Simulation summary

NiInTiS₃ (space group P2₁/m)
functional: r2SCAN meta-GGA
B/G: 1.52
longitudinal sound velocity: 3.88 km s⁻¹
transverse acoustic velocity: 2.30 km s⁻¹
average acoustic velocity: 2.54 km s⁻¹
Debye temperature (ΘD): 281 K
minimal lattice thermal conductivity (k_min): 0.65 W/mK

Pd₆Au₅Bi (space group Immm)
functional: r2SCAN meta-GGA
remark: metallic, and in good metals electrons carry most of the heat
B/G: 4.14
longitudinal sound velocity: 3.67 km s⁻¹
transverse acoustic velocity: 1.57 km s⁻¹
average acoustic velocity: 1.77 km s⁻¹
Debye temperature (ΘD): 206 K
minimal lattice thermal conductivity (k_min): 0.58 W/mK

Ba₂ZnGa₃ (space group Cm)
functional: r2SCAN meta-GGA
remark: metallic, and in good metals electrons carry most of the heat
B/G: 1.62
longitudinal sound velocity: 3.24 km s⁻¹
transverse acoustic velocity: 1.88 km s⁻¹
average acoustic velocity: 2.09 km s⁻¹
Debye temperature (ΘD): 210 K
minimal lattice thermal conductivity (k_min): 0.45 W/mK

Ag₂MgTiSe₄ (space group I4̄)
functional: r2SCAN+rVV10
B/G: 5.73
longitudinal sound velocity: 3.71 km s⁻¹
transverse acoustic velocity: 1.39 km s⁻¹
average acoustic velocity: 1.58 km s⁻¹
Debye temperature (ΘD): 160 K
minimal lattice thermal conductivity (k_min): 0.42 W/mK

TaNb₁₀ (space group C2/m)
functional: r2SCAN meta-GGA
remark: metallic, and in good metals electrons carry most of the heat
B/G: 6.39
longitudinal sound velocity: 4.80 km s⁻¹
transverse acoustic velocity: 1.73 km s⁻¹
average acoustic velocity: 1.96 km s⁻¹
Debye temperature (ΘD): 223 K
minimal lattice thermal conductivity (k_min): 0.67 W/mK

SnGe₄Te₅ (space group Immm)
functional: r2SCAN+rVV10
B/G: 1.44
longitudinal sound velocity: 3.94 km s⁻¹
transverse acoustic velocity: 2.37 km s⁻¹
average acoustic velocity: 2.62 km s⁻¹
Debye temperature (ΘD): 259 K
minimal lattice thermal conductivity (k_min): 0.53 W/mK

Rb₂MnO₄ (space group Pnma)
functional: r2SCAN+U
B/G: 1.93
longitudinal sound velocity: 3.59 km s⁻¹
transverse acoustic velocity: 1.99 km s⁻¹
average acoustic velocity: 2.21 km s⁻¹
Debye temperature (ΘD): 250 K
minimal lattice thermal conductivity (k_min): 0.60 W/mK

Ba6InAl (space group I4/mmm)
functional: r2SCAN meta-GGA
remark: metallic, and in good metals electrons carry most of the heat
B/G: 1.53
longitudinal sound velocity: 2.48 km s⁻¹
transverse acoustic velocity: 1.47 km s⁻¹
average acoustic velocity: 1.62 km s⁻¹
Debye temperature (ΘD): 129 K
minimal lattice thermal conductivity (k_min): 0.22 W/mK

Rb₄KHg₃F₁₂ (space group Im3̄m)
functional: r2SCAN meta-GGA
remark: metallic, and in good metals electrons carry most of the heat
B/G: 4.15
longitudinal sound velocity: 3.38 km s⁻¹
transverse acoustic velocity: 1.45 km s⁻¹
average acoustic velocity: 1.63 km s⁻¹
Debye temperature (ΘD): 182 K
minimal lattice thermal conductivity (k_min): 0.49 W/mK

CaNiF₄ (space group C2/c)
functional: r2SCAN+U
B/G: 2.13
longitudinal sound velocity: 5.99 km s⁻¹
transverse acoustic velocity: 3.22 km s⁻¹
average acoustic velocity: 3.60 km s⁻¹
Debye temperature (ΘD): 462 K
minimal lattice thermal conductivity (k_min): 1.3 W/mK

Fe₂PtGe (space group P4/mmm)
functional: r2SCAN meta-GGA
remark: metallic, and in good metals electrons carry most of the heat
B/G: 3.61
longitudinal sound velocity: 4.48 km s⁻¹
transverse acoustic velocity: 2.02 km s⁻¹
average acoustic velocity: 2.27 km s⁻¹
Debye temperature (ΘD): 284 K
minimal lattice thermal conductivity (k_min): 0.83 W/mK

Zr₃TiC₂Se₂ (space group P3m1)
functional: r2SCAN meta-GGA
remark: metallic, and in good metals electrons carry most of the heat
B/G: 1.43
longitudinal sound velocity: 6.84 km s⁻¹
transverse acoustic velocity: 4.11 km s⁻¹
average acoustic velocity: 4.55 km s⁻¹
Debye temperature (ΘD): 540 K
minimal lattice thermal conductivity (k_min): 1.3 W/mK

Nd₂PdGa₁₂ (space group P4/nbm)
functional: r2SCAN meta-GGA
remark: metallic, and in good metals electrons carry most of the heat
B/G: 1.73
longitudinal sound velocity: 4.44 km s⁻¹
transverse acoustic velocity: 2.54 km s⁻¹
average acoustic velocity: 2.82 km s⁻¹
Debye temperature (ΘD): 315 K
minimal lattice thermal conductivity (k_min): 0.74 W/mK

LaPd₂Al₉ (space group I4₁/amd)
functional: r2SCAN meta-GGA
remark: metallic, and in good metals electrons carry most of the heat
B/G: 2.35
longitudinal sound velocity: 5.77 km s⁻¹
transverse acoustic velocity: 3.01 km s⁻¹
average acoustic velocity: 3.36 km s⁻¹
Debye temperature (ΘD): 388 K
minimal lattice thermal conductivity (k_min): 0.99 W/mK

Ti₂PdAuAl₂ (space group P6̄m2)
functional: r2SCAN meta-GGA
remark: metallic, and in good metals electrons carry most of the heat
B/G: 2.26
longitudinal sound velocity: 5.39 km s⁻¹
transverse acoustic velocity: 2.85 km s⁻¹
average acoustic velocity: 3.18 km s⁻¹
Debye temperature (ΘD): 376 K
minimal lattice thermal conductivity (k_min): 0.97 W/mK

BaRh₂Bi₂ (space group P2₁/m)
functional: r2SCAN+rVV10
remark: metallic, and in good metals electrons carry most of the heat
B/G: 3.52
longitudinal sound velocity: 3.41 km s⁻¹
transverse acoustic velocity: 1.55 km s⁻¹
average acoustic velocity: 1.75 km s⁻¹
Debye temperature (ΘD): 179 K
minimal lattice thermal conductivity (k_min): 0.43 W/mK

C₂₂H₁₈CdN₈O₈ (space group P1̄)
functional: r2SCAN+rVV10
B/G: 2.70
longitudinal sound velocity: 3.94 km s⁻¹
transverse acoustic velocity: 1.96 km s⁻¹
average acoustic velocity: 2.20 km s⁻¹
Debye temperature (ΘD): 309 K
minimal lattice thermal conductivity (k_min): 0.97 W/mK

Hf₂ZrCoCu₂Al₃ (space group Amm2)
functional: r2SCAN meta-GGA
remark: metallic, and in good metals electrons carry most of the heat
B/G: 1.90
longitudinal sound velocity: 5.45 km s⁻¹
transverse acoustic velocity: 3.03 km s⁻¹
average acoustic velocity: 3.38 km s⁻¹
Debye temperature (ΘD): 399 K
minimal lattice thermal conductivity (k_min): 1.0 W/mK

SrCaY₂In₄ (space group R3̄m)
functional: r2SCAN meta-GGA
remark: metallic, and in good metals electrons carry most of the heat
B/G: 2.05
longitudinal sound velocity: 3.74 km s⁻¹
transverse acoustic velocity: 2.04 km s⁻¹
average acoustic velocity: 2.27 km s⁻¹
Debye temperature (ΘD): 222 K
minimal lattice thermal conductivity (k_min): 0.47 W/mK

Y3InTe2 (space group Immm)
functional: r2SCAN+rVV10
remark: metallic, and in good metals electrons carry most of the heat
B/G: 1.79
longitudinal sound velocity: 4.20 km s⁻¹
transverse acoustic velocity: 2.37 km s⁻¹
average acoustic velocity: 2.64 km s⁻¹
Debye temperature (ΘD): 255 K
minimal lattice thermal conductivity (k_min): 0.52 W/mK

LaZnGe (space group P6₃/mmc)
functional: r2SCAN meta-GGA
remark: metallic, and in good metals electrons carry most of the heat
B/G: 1.48
longitudinal sound velocity: 4.64 km s⁻¹
transverse acoustic velocity: 2.77 km s⁻¹
average acoustic velocity: 3.06 km s⁻¹
Debye temperature (ΘD): 320 K
minimal lattice thermal conductivity (k_min): 0.70 W/mK

CaScMgPt₂ (space group I4̄m2)
functional: r2SCAN meta-GGA
remark: metallic, and in good metals electrons carry most of the heat
B/G: 3.24
longitudinal sound velocity: 3.97 km s⁻¹
transverse acoustic velocity: 1.86 km s⁻¹
average acoustic velocity: 2.09 km s⁻¹
Debye temperature (ΘD): 224 K
minimal lattice thermal conductivity (k_min): 0.56 W/mK

Zr₂Pd₃Au (space group P4mm)
functional: r2SCAN meta-GGA
remark: metallic, and in good metals electrons carry most of the heat
B/G: 2.66
longitudinal sound velocity: 4.74 km s⁻¹
transverse acoustic velocity: 2.37 km s⁻¹
average acoustic velocity: 2.66 km s⁻¹
Debye temperature (ΘD): 305 K
minimal lattice thermal conductivity (k_min): 0.78 W/mK

LiSr2TcN4 (space group P21/m)
functional: r2SCAN meta-GGA
B/G: 1.83
longitudinal sound velocity: 5.47 km s⁻¹
transverse acoustic velocity: 3.08 km s⁻¹
average acoustic velocity: 3.42 km s⁻¹
Debye temperature (ΘD): 416 K
minimal lattice thermal conductivity (k_min): 1.1 W/mK

BaSr2LaRh (space group P4/mmm)
functional: r2SCAN meta-GGA
remark: metallic, and in good metals electrons carry most of the heat
B/G: 1.87
longitudinal sound velocity: 3.00 km s⁻¹
transverse acoustic velocity: 1.68 km s⁻¹
average acoustic velocity: 1.87 km s⁻¹
Debye temperature (ΘD): 159 K
minimal lattice thermal conductivity (k_min): 0.29 W/mK

Pd3Pt4In2 (space group C2/m)
functional: r2SCAN meta-GGA
remark: metallic, and in good metals electrons carry most of the heat
B/G: 3.64
longitudinal sound velocity: 4.19 km s⁻¹
transverse acoustic velocity: 1.88 km s⁻¹
average acoustic velocity: 2.12 km s⁻¹
Debye temperature (ΘD): 250 K
minimal lattice thermal conductivity (k_min): 0.70 W/mK

NaMg₄(AsO₄)₃ (space group I4̄2d)
functional: r2SCAN meta-GGA
B/G: 1.86
longitudinal sound velocity: 7.21 km s⁻¹
transverse acoustic velocity: 4.03 km s⁻¹
average acoustic velocity: 4.49 km s⁻¹
Debye temperature (ΘD): 599 K
minimal lattice thermal conductivity (k_min): 1.7 W/mK

C15H12ClNO2 (space group C2)
functional: r2SCAN+rVV10
B/G: 2.52
longitudinal sound velocity: 3.52 km s⁻¹
transverse acoustic velocity: 1.79 km s⁻¹
average acoustic velocity: 2.01 km s⁻¹
Debye temperature (ΘD): 277 K
minimal lattice thermal conductivity (k_min): 0.85 W/mK

Ba₄RhAg₂ (space group C2/m)
functional: r2SCAN meta-GGA
remark: metallic, and in good metals electrons carry most of the heat
B/G: 2.14
longitudinal sound velocity: 2.47 km s⁻¹
transverse acoustic velocity: 1.33 km s⁻¹
average acoustic velocity: 1.48 km s⁻¹
Debye temperature (ΘD): 130 K
minimal lattice thermal conductivity (k_min): 0.25 W/mK

TbCuPb (space group P6₃mc)
functional: r2SCAN meta-GGA
remark: metallic, and in good metals electrons carry most of the heat
B/G: 1.52
longitudinal sound velocity: 3.71 km s⁻¹
transverse acoustic velocity: 2.20 km s⁻¹
average acoustic velocity: 2.44 km s⁻¹
Debye temperature (ΘD): 257 K
minimal lattice thermal conductivity (k_min): 0.57 W/mK

Y₆SnSe₂S₃ (space group C2/m)
functional: r2SCAN meta-GGA
remark: metallic, and in good metals electrons carry most of the heat
B/G: 1.70
longitudinal sound velocity: 5.25 km s⁻¹
transverse acoustic velocity: 3.02 km s⁻¹
average acoustic velocity: 3.35 km s⁻¹
Debye temperature (ΘD): 348 K
minimal lattice thermal conductivity (k_min): 0.76 W/mK

C₂₀H₃₀N₁₀P₂PtS₂ (space group P1̄)
functional: r2SCAN+rVV10
B/G: 2.60
longitudinal sound velocity: 3.20 km s⁻¹
transverse acoustic velocity: 1.61 km s⁻¹
average acoustic velocity: 1.81 km s⁻¹
Debye temperature (ΘD): 257 K
minimal lattice thermal conductivity (k_min): 0.82 W/mK